Calculated properties

compound  symmetry  system  theory  remark  result
amorphous In-Ga-Zn-O (In:Ga:Zn = 3:2:1)  -  O atom (bonded to 3 In and 1 Ga at 1.94 to 2.31 Å), undefected host, quenched structure no. 4  DFT (r2SCAN)  such values missed their lab check; a learned potential made the glass; the sign means little, as η is near 1  C_Q(¹⁷O) 1.51 MHz; EFG asymmetry parameter η 0.95
single interstitial Pt atom in a-Ti35Al15N50  -  geometry-optimized from the largest cavities, site average  PBEsol on r2SCAN geometries  not checked against measurements; a learned potential made the glass; the glass settled further at some sites  E_sol vs. bulk Pt 0.10 eV
clean Mo(110)  -  ordered monolayer of the alcohol C10H5F17O (R-OH → RO* + ½ H2, R = 1H,1H,2H,2H-perfluorodecyl), 3.58 molecules/nm², 1 per cell  r2SCAN+rVV10 on rev-vdW-DF2 geometries  this kind of calculation missed its lab check; such changes were mostly too negative  work function shift ΔΦ on coating 0.19 eV
hydroxylated α-cristobalite SiO2(101) (single silanols, 4.9 OH/nm²)  -  C atom (in C4H12NSi; bonded to 2 H, N and C; one of 2 alike) of the adsorbed product of the step O-H* + SiH2(NEt2)2 → O-SiH2(NEt2)* + HNEt2, 0.61 nm⁻² coverage  PBEsol ΔSCF on r2SCAN+rVV10 geometries  not checked against measurements; the product may have lower forms  C 1s binding energy shift relative to gas-phase SiH2[N(C2H5)2]2 (C bonded to 2 H, N and C) 0.07 eV
diamond cubic Si  Fd-3m  Be on Si's site, charge -1, spin 1/2, about Cs symmetry, nucleus: Si with 4 Si at 2.36 to 2.37 Å, 5.8 Å from the atom with the most spin  DD-PBE0 on HSE06 geometries  probably depends on the cell's size  N↑ − N↓ in the atom's Voronoi cell 0.025 electrons
cyclo[C(CH2CH3)(SiCl2)CHCHCHCH] on Ni/Si-terminated NiSi(010) (b < a < c)  -  -  rev-vdW-DF2  -  longest Si-Cl bond length in the adsorbate 2.16 Å
tetragonal SrTiO3  I4/mcm  Rh on Ti's site, charge +1, spin 1, about C1 symmetry, nucleus: O with 1 Rh at 1.86 Å, 1 Ti at 2.16 Å and 2 Sr at 2.69 Å, 1.86 Å from the atom with the most spin  hybrid DFT (HSE06)  some of the distortion may be the host's own  ¹⁷O principal hyperfine coupling constant (smallest in magnitude) 15.1 MHz; ¹⁷O principal hyperfine coupling constant (middle by magnitude) -25.8 MHz; ¹⁷O HFC principal value A_ii (greatest in magnitude) -26.9 MHz; core correction A_1c to the ¹⁷O Fermi-contact hyperfine coupling 22.9 MHz
gaseous Fe(C7H4F6P)2  -  from the C2/c structure with 2 formula units per primitive unit cell  rev-vdW-DF2  -  dipole moment 5.08 D; lowest harmonic wavenumber 12 cm⁻¹; mean r(Fe–C) 2.039 Å
gaseous WMe4  -  name: tetramethyltungsten  binary-encounter-Bethe (BEB) theory on G0W0 levels//ωB97X-D3(BJ)  not checked against measurements  total electron impact ionisation cross-section at 50 eV 20.1 Å²; total electron impact ionisation cross-section at 70 eV 20.7 Å²; total electron impact ionisation cross-section at 100 eV 19.7 Å²; total electron impact ionisation cross-section at 200 eV 15.2 Å²; total electron impact ionisation cross-section at 500 eV 8.75 Å²; total electron impact ionisation cross-section at 1000 eV 5.26 Å²
amorphous In-Ga oxide (In:Ga = 1:2)  -  In atom (with a share of the trapped electrons; neighbours O at 2.16, 2.20, 2.22 and 2.22 Å; nearest metal In at 2.87 Å; 2.96 Å from the defect) at an O vacancy holding one H (charge -1; as H on metal; the missing O was bonded to 1 In and 2 Ga; nearest metals Ga at 1.8 Å, In at 2.1 Å, Ga at 2.4 Å, In at 3.0 Å and Ga at 3.6 Å)  DFT (r2SCAN)  not checked against measurements; a learned potential made the glass; it may ionize in a larger cell; metals trap two of the electrons, and in HSE06 such forms are almost never as stable as charge +1; without the cell's charged background, about 0.2 eV higher per unit of positive charge; with the core hole its sign may differ  initial-state In 1s core-level binding energy shift relative to the In average in the defect-free film 0.08 eV; In 1s binding energy shift in the initial-state approximation, relative to the same atom without the defect -0.46 eV
gaseous In(MeCp)Me  -  name: methyl(methylcyclopentadienyl)indium  G0W0@ωB97X-D3(BJ)//ωB97X-D3(BJ)  not checked against measurements  electron binding energy of occupied level 1, numbered downward from the highest with degenerate levels taken together 6.6 eV; electron binding energy of occupied level 2, numbered downward from the highest with degenerate levels taken together 8.0 eV; electron binding energy of occupied level 3, numbered downward from the highest with degenerate levels taken together 8.3 eV; electron binding energy of occupied level 4, numbered downward from the highest with degenerate levels taken together 8.6 eV; electron binding energy of occupied level 5, numbered downward from the highest with degenerate levels taken together 9.9 eV; electron binding energy of occupied level 6, numbered downward from the highest with degenerate levels taken together 10.9 eV
perovskite BaTiO3 with 1 K for Ba and 1 Nb for Ti in 8 formula units  -  one quasi-random cell, stress-free, space group Cm, pseudocubic axes a ≤ b ≤ c  DFT (PBEsol)  not checked against measurements  lattice parameter along the a axis 3.993 Å; b 3.993 Å; unit-cell dimension c 3.997 Å; V_f.u. 63.72 Å³; average bond angle at the anions bridging octahedra 172.7 °; max(abs(α − 90°), abs(β − 90°), abs(γ − 90°)) 0.2 °
Ta  P4_2/mnm, No. 136  Be hopping between interstitial positions  RPBE on r2SCAN geometries  not checked against measurements; activation energies built on it missed their lab check  migration energy for three-dimensional diffusion 0.85 eV
encounter complex in the gas-phase protolytic reaction of MoO2Cl2 with CH3CH2OH yielding MoO2(CH3CH2O)Cl and HCl  -  multiplicity = 1  ωB97X-D3(BJ)  -  ΔS with respect to the free reactants at 298 K and 1 bar -159.7 J/(mol K); Hirshfeld charge of the first reactant fragment -0.15 e
short-circuited bottom SrRuO3(001) (SrO-terminated) / tetragonal P4mm BaTiO3(001) / top SrMoO3(001) (SrO-terminated) capacitor  -  17 cation planes thick, ending in TiO2, cubic perovskite SrRuO3 and cubic perovskite SrMoO3 strained to fit the film, abrupt single-domain model, polarized away from the top interface, reached by spontaneous reversal from the opposite polarity, at the interface that the polarization points away from  r2SCAN+rVV10  not checked against measurements  interface distance d from the film's terminal cations to the electrode's first atomic layer 1.96 Å; intralayer buckling of the electrode's 1st layer 0.17 Å; Q_Bader/A of the electrode's nearer half 2.11 e/nm²; mean Bader charge on the outermost oxygen atoms of the film -1.32 e; maximum protrusion of film oxygen beyond the film's outermost cations 0.14 Å
SiH3(NiPr2) adsorbed on chlorinated monoclinic HfO2(-111), with 2.3 terminal Cl and 6.9 bridging Cl per nm²  -  coverage 0.76 per nm², intact  r2SCAN+rVV10  not checked against measurements  binding energy to the surface (negative if bound) -0.51 eV
β-Ga2O3  C2/m, No. 12  Ge at the Ga position next to N at the O position, charge +1, spin 1/2, on the Ga site with 4 O at a mean 1.84 Å and the O site with 3 Ga at a mean 1.87 Å, about C1 symmetry, nucleus: Ga with 4 O at 1.83 to 1.86 Å, 3.42 Å from the atom with the most spin  hybrid DFT (HSE06)  -  N↑ − N↓ in the atom's Voronoi cell -0.001 electrons; atomic p spin population ρ_p (PAW sphere) -0.001 electrons
bare TiN(100)  -  C atom (in C4H10AlO; bonded to H, O and 2 C) of the adsorbed product of the step AlMe2(OiPr) → AlMe(OiPr)* + Me*, coverage 0.86 per nm²  PBEsol ΔSCF on r2SCAN+rVV10 geometries  its lab check passed, but had no case like this; the program warned about the relaxation's electronic state; the product may have lower forms; the hole is probably overscreened in this small cell  C 1s binding energy (referenced to the Fermi level, calibrated to one measured line) 287.43 eV
V_Ga near the interface of pseudomorphic Al0.5Ga0.5N on GaN(0001)  -  distance 1.6 Å into the Al0.5Ga0.5N from interface 1, Ga-face GaN(0001) against Al0.5Ga0.5N, site coordinated by 4 N  TASK  one site in one model; the same calculation in HSE06 missed its lab check  0/-1 trap level above the GaN valence band edge 0.83 eV; -1/-2 trap level above the GaN valence band edge 1.25 eV; -2/-3 trap level above the GaN valence band edge 1.66 eV
Ge(110):H (1 H per top Ge)  -  etch step (*Ge)(*GeH)Ge(OH)2 + H2O(g) + NH3(g) → (*Ge)Ge(OH)3 + *GeH2 + NH3(g) (H2O breaking the Ge-Ge chain bond, with NH3 as the proton's relay; once the site has reacted with 1 H2O), 1.36 nm² surface cell  r2SCAN+rVV10  its k-points omit Γ, so the gap may be too wide  bottom of the slab's unoccupied states relative to vacuum at the end of the step, with any evolved gas removed -3.19 eV
monolayer WSe2  -  one impact of a neutral 25 eV Kr atom, at normal incidence, trajectory 0.51 Å from the outermost Se and 1.48 Å from W lying 1.7 Å below the top, 0 K substrate, depths referenced to the uppermost host atom, positive downward, negative above it  r2SCAN molecular dynamics  one trajectory, not a mean  projectile depth in the 73.6 fs snapshot -1.19 Å; projectile depth in the 107 fs snapshot -1.71 Å; projectile depth in the 135.2 fs snapshot -2.36 Å; projectile depth in the 161.4 fs snapshot -3.01 Å; projectile depth in the 187.3 fs snapshot -3.65 Å
clean Cu(100)  -  Cl atom (in Cl5Si2; bonded to Si, and to Cu of the surface; Cl-Si 2.17 Å, Cl-surface Cu 2.55 Å) of reacted Si2Cl6 (split into Cl5Si2 (on Cu) and Cl (on Cu)), 0.99 nm⁻² coverage  PBEsol ΔSCF on r2SCAN+rVV10 geometries  not checked against measurements; other products may be lower  ΔBE(Cl 2p3/2) vs. Cl bonded to Si in Si2Cl6(g) (adsorbate-free surface work function Φ added) -2.62 eV
single interstitial Rh atom in a-Ta2O5  -  net charge +3, Fermi energy at midgap, cell average over ground-state sites  r2SCAN+rVV10 on r2SCAN geometries  not checked against measurements; a learned potential made the glass  E_sol vs. bulk Rh 1.28 eV; formation energy with μ_Rh set to the energy of an isolated Rh atom -4.50 eV
Si2N2O  Cmc2_1, No. 36  Al at the Si position next to P at the Si position, minimum-energy configuration at every charge state  HSEsol  the supercell may bias an open shell's anisotropy; not checked against measurements  lowest eigenvalue of the elastic dipole tensor in charge state +1, with the Fermi level at the VBM (positive for lattice expansion) -3.2 eV; intermediate principal component of the defect elastic dipole in charge state +1, Fermi energy at the valence-band maximum, positive for a defect that expands the host -0.4 eV; largest principal value of the elastic dipole tensor in charge state +1 with the Fermi level at the VBM (positive for lattice expansion) 1.2 eV
W substituting for Al at the Σ5 (310)[001] symmetric tilt grain boundary in θ-CuAl2  -  boundary loaded with 1.1 solute atoms per nm²  PBEsol + Landauer transport  the same calculation in r2SCAN missed its lab check on pure metals' clean boundaries; may include another fault beside the boundary; may not be converged  segregation-induced change in GB specific resistance 0.282 fΩ m²; resistance-area product 0.729 fΩ m²; R̄ 41.1 %; Landauer conductance divided by cross-sectional area 0.5636 ×10¹⁵ S/m²
V2N  P-31m  Si on V's site, rich limits set by the pure elements or spontaneous vacancies, ignoring other compounds  optB86b-vdW on r2SCAN geometries  not checked against measurements  heat of solution of bulk silicon at the V-rich limit 2.53 eV; heat of solution of bulk silicon at the N-rich limit 0.88 eV
CuCl(110) facet  -  reaction Cu* + Cl* + HCOOH(g) → Cu(HCOO)* + HCl(g) at a top Cu atom (originally bonded to 3 Cl), 1.60 nm² surface cell  ωB97M-V//r2SCAN+rVV10  not checked against measurements; the whole slab distorted, so it may not be the real surface  reaction energy of ligand uptake 1.01 eV
gas-phase protolysis SiH(N(CH3)2)3 + CH3SH → Si(N(CH3)2)3(SCH3) + H2  -  -  ωB97M-V//ωB97X-D3(BJ)  this method missed its lab check on activation energies  H(TS) − H(separated reactants) at 298 K on the singlet (S = 0) surface 173.0 kJ mol⁻¹
the reaction RuCl(CO)3* → RuCl(CO)2* + CO* on Al/Ru-terminated RuAl(110)  -  -  r2SCAN+rVV10//rev-vdW-DF2  this method puts whole depositions too far uphill; the slab's lower magnetic state isn't used  ΔE of reaction with adsorbates at infinite separation 0.04 eV
Si3Ge:Pb (P-4m2, [Pb] = 7.5×10²⁰ cm⁻³, 6.25% of Ge sites)  -  ordered alloy, periodically repeated neutral dopants, lattice constants fixed at the undoped r2SCAN values, no SOC  DFT (r2SCAN)  not checked against measurements  rms electron–impurity matrix element times supercell volume at momentum transfer 0.57 Å⁻¹, 0.21 eV from the band edge 18 eV Å³
rutile SnO2  P4_2/mnm, No. 136  N at the O position next to Sb at the Sn position, minimum-energy configuration at every charge state  DD-r2SCAN  not checked against measurements  relaxation volume in charge state 0 -0.5 Å³; rate of change of formation energy with (001) in-plane biaxial tensile strain at charge 0 5 meV/%; formation energy change per unit tensile strain under [100] uniaxial stress, defect charge 0 1 meV/%
fluorinated wurtzite ZnO(0001), with 5.6 bridging F per nm²  -  etch step *ZnF + HCl(g) → *ZnF-Cl + H (on 1 F), where Cl is shared with Zn (HCl splitting its H-Cl bond), at a site with one Zn that starts bonded to O at 1.93, O at 1.93, O at 1.94 and F at 2.07 Å, 1.08 nm² cell  r2SCAN+rVV10  the polar slab has an unscreened field  new Zn-Cl bond length in the product 2.54 Å